Calculated properties

Formula, Space group, Method, Result, measured
oxygen difluoride, Aea2, DFT (r2SCAN), density 1.90 g/cm³; energy above competing phases 86 meV/atom; cohesive energy 1.47 eV/atom, -
Ba2HgTaO6, Fm-3m, r²SCAN+rVV10, density 8.43 g/cm³; energy above competing phases 79 meV/atom; cohesive energy 5.59 eV/atom; states at Fermi level 0.29 per eV per atom, -
cubic hafnium(IV) nitride, I-43d, DFT (r2SCAN), density 13.02 g/cm³; energy above competing phases 87 meV/atom; cohesive energy 7.25 eV/atom, density 13.06 g/cm³ (cubic (c-Hf3N4))
Nd3MoCr2B12, C2/m, DFT (r2SCAN), density 6.53 g/cm³; energy above competing phases 13 meV/atom; states at Fermi level 0.06 per eV per atom, -
PbLaBi3Si3O13, P6_3, DFT (r2SCAN), density 7.02 g/cm³; energy above competing phases 12 meV/atom; cohesive energy 5.46 eV/atom, -
half-Heusler MnPtSn, -, DFT (r2SCAN), density 10.25 g/cm³; energy above competing phases -17 meV/atom; cohesive energy 4.61 eV/atom; states at Fermi level 0.56 per eV per atom, -
K2LiVO4, P2_1, DFT (r2SCAN), density 2.67 g/cm³; energy above competing phases 9 meV/atom; cohesive energy 4.85 eV/atom, -
Bi2CdTe4, R-3m, r²SCAN+rVV10, density 7.51 g/cm³; energy above competing phases 20 meV/atom; cohesive energy 2.67 eV/atom, -
Hf4NbIrBi2, I4/mcm, r²SCAN+rVV10, density 14.03 g/cm³; cohesive energy 6.20 eV/atom; states at Fermi level 0.74 per eV per atom, -
Nd2MnTe7, Cmcm, r²SCAN+rVV10, density 6.51 g/cm³; energy above competing phases 6 meV/atom; states at Fermi level 0.16 per eV per atom, -
Li2CdSiTe4, I-4, DFT (r2SCAN), density 4.43 g/cm³; energy above competing phases -4 meV/atom; cohesive energy 2.88 eV/atom, -
Rb2BaGeTe4, P2_13, r²SCAN+rVV10, density 4.59 g/cm³; energy above competing phases 54 meV/atom; cohesive energy 3.30 eV/atom, -